First-principles data

Calculations on Sm on Ga's site in hexagonal Ga2S3 (P61) (site 6a at 0.01 0.33 0) with r2SCAN with HSE06 band edges (remark: 4f levels left out) yield an E(0/+) - E_VBM of 0.32 eV, an E_CBM - E(0/+) of 2.60 eV, an E(2-/0) - E_VBM of 2.88 eV and an E_CBM - E(2-/0) of 0.05 eV.

Calculations on Nb at the Hf position in Hf₃GeO₈ (I4̄2m) (Wyckoff position 4d (0, 0.5, 0.25)) with DD-RSH-CAM yield an E(0/+) - E_VBM of 4.25 eV, an E_CBM - E(0/+) of 3.26 eV, an E(-/0) - E_VBM of 4.93 eV and an E_CBM - E(-/0) of 2.58 eV.

With DD-RSH-CAM, we obtain for O vacancy in alpha-Mg2V2O7 (P21/c) (site 4e at 0.25 0.14 0.68) (remark: further charges may be stable) an E(+/2+) - E_VBM of 2.77 eV, an E_CBM - E(+/2+) of 3.90 eV, an E(0/+) - E_VBM of 5.35 eV and an E_CBM - E(0/+) of 1.32 eV.

Calculations on the C-H pair (C(O)–Hᵢ) in β-Ga₂O₃ (C2/m) with PBE0 yield an E(+/3+) - E_VBM of 2.71 eV and an E(-/+) - E_VBM of 3.00 eV.

Calculations on a vacancy on the Br sublattice in KInBr₃ (P3̄) (Wyckoff position 6g (0.09, 0.39, 0.12)) with DD-RSH-CAM yield an E(-/+) - E_VBM of 3.31 eV and an E_CBM - E(-/+) of 1.36 eV.

Calculations on Ba at the Rb position in β-RbSmMo₂O₈ with r2SCAN with HSE06 band edges (remark: further charges may be stable; 4f levels left out) yield an E(0/+) - E_VBM of 3.94 eV and an E_CBM - E(0/+) of 1.17 eV.

Calculations on the Fe interstitial in alpha-Al₂O₃ (R3̄c) with HSE yield an E(0/+) - E_VBM of 6.77 eV, an E_CBM - E(0/+) of 1.32 eV, an E(2-/0) - E_VBM of 7.59 eV and an E_CBM - E(2-/0) of 0.50 eV.

With HSE, we obtain for a vacancy on the O sublattice in Y₃InO₆ (R3̄) (on the 18f position with (x, y, z) = (0.03, 0.21, 0.4)) (remark: further charges may be stable) an E(+/2+) - E_VBM of 2.88 eV, an E_CBM - E(+/2+) of 2.32 eV, an E(0/+) - E_VBM of 3.09 eV and an E_CBM - E(0/+) of 2.11 eV.

Calculations on P on N's site in Ca4PdN2 (Cmcm) with r2SCAN with HSE06 band edges yield an E(0/+) - E_VBM of 0.26 eV and an E_CBM - E(0/+) of 0.50 eV.

With r2SCAN with HSE06 band edges, we obtain for the H interstitial in feldspar-type SrGa₂Si₂O₈ an E(-/+) - E_VBM of 4.00 eV and an E_CBM - E(-/+) of 1.86 eV.

With r2SCAN+rVV10 with HSE06 band edges, we obtain for Li at the Mg position in MgCdTe₂ (P3m1) an E(-/0) - E_VBM of 0.15 eV and an E_CBM - E(-/0) of 2.07 eV.

Calculations on Cd at the Ag position in Ag₃BO₃ (R3̄c) with HSE yield an E(0/+) - E_VBM of 2.14 eV, an E_CBM - E(0/+) of 0.07 eV, an E(-/0) - E_VBM of 2.14 eV and an E_CBM - E(-/0) of 0.07 eV.

Calculations on a vacancy on the Sr sublattice in SrTiSiO₅ (C2/c) with DD-RSH-CAM (remark: further charges may be stable) yield an E(2+/4+) - E_VBM of 1.75 eV, an E_CBM - E(2+/4+) of 4.40 eV, an E(-/2+) - E_VBM of 2.10 eV, an E_CBM - E(-/2+) of 4.05 eV, an E(2-/-) - E_VBM of 2.31 eV and an E_CBM - E(2-/-) of 3.84 eV.

Calculations on V vacancy in Ca2VO4Cl (Pbcm) with r2SCAN with HSE06 band edges (remark: further charges may be stable) yield an E(+/2+) - E_VBM of 1.40 eV, an E_CBM - E(+/2+) of 3.53 eV, an E(0/+) - E_VBM of 2.03 eV, an E_CBM - E(0/+) of 2.90 eV, an E(-/0) - E_VBM of 2.91 eV and an E_CBM - E(-/0) of 2.02 eV.

With DD-RSH-CAM, we obtain for N on O's site in Sr4Hf3SnO12 (P-1) (site 2i at 0.22 0.28 0.46) an E(0/+) - E_VBM of 2.53 eV, an E_CBM - E(0/+) of 4.74 eV, an E(-/0) - E_VBM of 3.28 eV and an E_CBM - E(-/0) of 3.99 eV.

Calculations on Bi at the Pb position in Pb₂B₂O₅ (P1) (Wyck. 1a, frac. coords. 0.75 0.49 0.17) with HSE (remark: further charges may be stable) yield an E(-/+) - E_VBM of 2.93 eV and an E_CBM - E(-/+) of 0.83 eV.